formula, space group, system, functional, remark, result
MgZn₃SeTe₃, "Cm, no. 8", "(010) surface plane, 6.4 Å film", HSE06, -, ionization potential 6.07 eV
Fe-Co compound Fe₃Co₂, "P4/mmm, no. 123", "(110) surface plane, 7.9 Å film", GAM, -, work function 4.56 eV
YIr3, C2/m, "neutral Ir vacancy (site 1 of 3), 36-atom cell", HISS, -, density of states within about 0.4 eV of the Fermi level 0.525 states/eV per atom
zirconium titanium germanide ZrTiGe, "I4/mmm, no. 139", "hafnium replacing titanium, 1 in 10", r²SCAN, -, lattice constant a 3.824 Å; lattice constant c 14.99 Å; mean distance from the doped site to its 8 nearest neighbours 2.778 Å; change in volume per atom 0.898 %
ilmenite-type MgGeO3, R-3, "Pt substituting for Mg, 1 in 8", r²SCAN, -, substitution energy 8.04 eV
rubidium cobalt bismuth chloride RbCoBiCl₆, "P312, no. 149", -, HSE06, -, magnetic moment 0.33 μB/atom
niobium gold carbide Nb₂AuC, "R3m, no. 160", "(112̄0) surface plane, 7.8 Å film", GGA-PBEsol, -, surface energy 2.54 J/m2
calcium iron nitride Ca₂FeN₂, "C2/m, no. 12", -, HSE06, not the ground state; doubtful, calculated band gap 0.59 eV